Calculated properties

When the Si-N cleavage reaction in silicon nitride wet etching by aqueous HF2⁻ (model cluster Si(NHSiH3)3-NH2) (3 additional explicit water molecules, 1 M etchant, associative mechanism) is calculated with ωB97M-V/SMD//B3LYP-D4 (remark: this method missed its lab check; ωB97M-V's Si-N barriers are far below those from measured etch rates), the overall free-energy barrier ΔG‡ (25 °C, largest climb from the reactants or any earlier minimum) is 34.3 kJ mol⁻¹, the log10 of the pseudo-first-order Eyring rate constant per bond in s⁻¹ at 25 °C and 1 mol/L etchant is 6.8 and the base-10 logarithm of the second-order rate constant per bond in L/(mol·s) from the Eyring equation at 25 °C and infinite dilution is 6.8.

When aqueous Si–N cleavage of the Si(NH2)(OH)2-N(SiH3)2 cluster model of SiN_x with water as the reactant and H3PO4 as the promoter (3 additional explicit water molecules, 1 M etchant, associative mechanism) is calculated with r2SCAN-D4/SMD//B3LYP-D4 (remark: this method missed its lab check; ωB97M-V's Si-N barriers are far below those from measured etch rates), the overall free-energy barrier ΔG‡ (25 °C, largest climb from the reactants or any earlier minimum) is 33.2 kJ mol⁻¹ and the log10 of the pseudo-first-order Eyring rate constant per bond in s⁻¹ at 25 °C and 1 mol/L etchant is 7.0.

When the aqueous cleavage of the Si-O bond of Si(OCH3)2(CH=CH2)-OCH3 by OH⁻ (3 additional explicit water molecules, 1 M etchant, associative mechanism) is calculated with r2SCAN-D4/SMD//B3LYP-D4 (remark: this method missed its lab check), the overall free-energy barrier ΔG‡ (25 °C, largest climb from the reactants or any earlier minimum) is 65.6 kJ mol⁻¹ and the log10 of the pseudo-first-order Eyring rate constant per bond in s⁻¹ at 25 °C and 1 mol/L etchant is 1.3.

When the aqueous cleavage of the Si-N bond of Si(OH)2-NH in the ring Si(OH)2NH(SiH2NH)2 (a cluster model of silicon nitride) by water (adduct-free direct route in pure H₂O, 3 explicit waters in addition to the reactants) is calculated with PBE0-D3(BJ)/SMD//B3LYP-D4 (remark: this method missed its lab check; ωB97M-V's Si-N barriers are far below those from measured etch rates), the overall free-energy barrier ΔG‡ (25 °C, largest climb from the reactants or any earlier minimum) is 93.2 kJ mol⁻¹ and the log10 of the per-bond transition state theory rate in s⁻¹ at 25 °C in pure H2O is -3.5.

When aqueous Si–N cleavage of the Si(NHSiH3)F2-NHSiH3 cluster model of SiN_x with water as the reactant and H3PO4 as the promoter (with 3 extra explicit water molecules and 1 M etchant, via an associative route other than the lowest route identified) is calculated with ωB97M-V/C-PCM//B3LYP-D4 (remark: this method missed its lab check; ωB97M-V's Si-N barriers are far below those from measured etch rates), the overall free-energy barrier ΔG‡ (25 °C, largest climb from the reactants or any earlier minimum) is 73.2 kJ mol⁻¹.

When the Ga-O hydrolysis step in acidic wet etching of Ga2O3 (modeled by the GaF2(H2O)-OGa(OH)2(H2O) cluster) with aqueous H3O⁺ (explicit solvation by 3 extra waters, 1 molar etchant, hydrolytic mechanism) is calculated with r2SCAN-D4/SMD//B3LYP-D4 (remark: this method missed its lab check; the metal has fewer neighbors than in many solids, so may react far more easily than its film; the metal may hold too few waters; ωB97M-V's barriers on metals are below measured ones; forms with a further bridge, which can be much lower, were left out), the overall free-energy barrier ΔG‡ (25 °C, largest climb from the reactants or any earlier minimum) is 35.6 kJ mol⁻¹ and the log10 of the pseudo-first-order Eyring rate constant per bond in s⁻¹ at 25 °C and 1 mol/L etchant is 6.6.

We ran r2SCAN-D4/SMD//B3LYP-D4 on the aqueous cleavage of the Si-O bond of Si(NHSiH3)2(OH)-OSiH3 (a cluster model of silicon oxynitride) by OH⁻ (3 further explicit waters, etchant at 1 mol/L, associative path) (remark: this method missed its lab check) and found that its overall free-energy barrier ΔG‡ (25 °C, largest climb from the reactants or any earlier minimum) is 38.6 kJ mol⁻¹ and its log10 of the pseudo-first-order Eyring rate constant per bond in s⁻¹ at 25 °C and 1 mol/L etchant is 6.0.

We ran PBE0-D3(BJ)/SMD//B3LYP-D4 on the oxidation by aqueous H2O2 of the Si-Si bond at a (100)-like SiF2-Si edge site of the H-terminated Si10 cage model of silicon (1 M etchant, +3 explicit H2O, multi-step oxidation) (remark: this method missed its lab check) and found that its overall free-energy barrier ΔG‡ (25 °C, largest climb from the reactants or any earlier minimum) is 48.3 kJ mol⁻¹ and its log10 of the pseudo-first-order Eyring rate constant per bond in s⁻¹ at 25 °C and 1 mol/L etchant is 4.3.

When the aqueous cleavage of the Si-Si bond of SiH(SiH3)2-SiH3 (a cluster model of silicon) by OH⁻ with N(CH3)4⁺ (3 further explicit waters, etchant at 1 mol/L, its parts already together, associative path) is calculated with ωB97M-V/C-PCM//B3LYP-D4 (remark: this method missed its lab check), the overall free-energy barrier ΔG‡ (25 °C, largest climb from the reactants or any earlier minimum) is 37.6 kJ mol⁻¹ and the log10 of the per-bond transition state theory rate in s⁻¹ at 25 °C with 1 M preformed etchant complex is 6.2.

We ran LC-ωPBE-D3(BJ)/SMD//B3LYP-D4 on the Ge(OH)3-H + CH3CO3H reaction (Ge–H oxidation, aqueous) (1 M etchant, +3 explicit H2O, multi-step oxidation) (remark: this method missed its lab check; B3LYP-D4 and ωB97M-V disagree, so the saddle may be misplaced; ωB97M-V's barriers for Ge and SiGe are far above those from measured etch rates) and found that its overall free-energy barrier ΔG‡ (25 °C, largest climb from the reactants or any earlier minimum) is 155.6 kJ mol⁻¹ and its log10 of the pseudo-first-order Eyring rate constant per bond in s⁻¹ at 25 °C and 1 mol/L etchant is -14.5.

When the aqueous cleavage of the Ge-S bond of Ge(OH)3-SGeH3 (a cluster model of sulfur-passivated germanium) by F⁻ (3 additional explicit water molecules, 1 M etchant, associative mechanism) is calculated with LC-ωPBE-D3(BJ)/SMD//B3LYP-D4 (remark: this method missed its lab check), the overall free-energy barrier ΔG‡ (25 °C, largest climb from the reactants or any earlier minimum) is 57.4 kJ mol⁻¹ and the log10 of the pseudo-first-order Eyring rate constant per bond in s⁻¹ at 25 °C and 1 mol/L etchant is 2.7.

We ran r2SCAN-D4/SMD//B3LYP-D4 on the aqueous cleavage of the Si-N bond of SiF3-NHSi(OH)3 (a cluster model of silicon nitride) by HF (3 further explicit waters, etchant at 1 mol/L, associative path) (remark: this method missed its lab check; ωB97M-V's Si-N barriers are far below those from measured etch rates) and found that its overall free-energy barrier ΔG‡ (25 °C, largest climb from the reactants or any earlier minimum) is 29.2 kJ mol⁻¹ and its log10 of the pseudo-first-order Eyring rate constant per bond in s⁻¹ at 25 °C and 1 mol/L etchant is 7.7.